First-principles data

At the r²SCAN level, Ru_Y in C3N6Y2 (C2/m, no. 12) (1 in every 6 substituted) (remark: doubtful: the result may have an error that comes from the set-up or the analysis) shows an average distance from the dopant site to its 7 nearest neighbors of 2.254 Å. According to HSE06, Ag_Ca in Al2CaO4 (P2_1/m, no. 11) (1 in every 4 substituted) (remark: doubtful: the result may have an error that comes from the set-up or the analysis) has an average distance from the dopant site to its 7 nearest neighbors of 2.466 Å.